Simulation summary

* Co7NiCu4 intermetallic in P3m1, trigonal: EAM (force field) Hill-averaged shear modulus GH 62.48 GPa, Young's modulus (Voigt–Reuss–Hill average) 165.1 GPa, elastic constant C11 246.2 GPa, elastic constant C12 130.7 GPa, elastic constant C13 85.25 GPa, elastic constant C33 289.8 GPa
* titanium gallium arsenide Ti6Ga2As in P-62m, hexagonal: MACE-MPA-0 (machine-learned potential) Hill-averaged shear modulus GH 56.54 GPa, Young's modulus (Voigt–Reuss–Hill average) 147.9 GPa, elastic constant C11 197.8 GPa, elastic constant C12 85.39 GPa, elastic constant C13 105.0 GPa, elastic constant C33 167.5 GPa
* Li6TaNb4VCo6Al6 in P1, triclinic: PET-OMat-S (machine-learned potential) Hill-averaged shear modulus GH 64.12 GPa, Young's modulus (Voigt–Reuss–Hill average) 163.4 GPa, maximum phonon frequency at Γ (simulation cell) 526.8 1/cm, E_mix (ref. Li3TaNb2Co3Al3 and Li3Nb2VCo3Al3, both Cc) 0.800 meV atom⁻¹, Poisson's ratio (Hill) 0.274, speed of sound (longitudinal, polycrystalline) 5.867 km/s
* ordered SrAl0.75In0.25 in Pm, monoclinic: PET-OMat-S (machine-learned potential) Hill-averaged shear modulus GH 14.65 GPa, Young's modulus (Voigt–Reuss–Hill average) 35.67 GPa, maximum phonon frequency at Γ (simulation cell) 356.5 1/cm, Poisson's ratio (Hill) 0.217, speed of sound (longitudinal, polycrystalline) 3.693 km/s, transverse sound velocity vt of the polycrystalline aggregate 2.219 km/s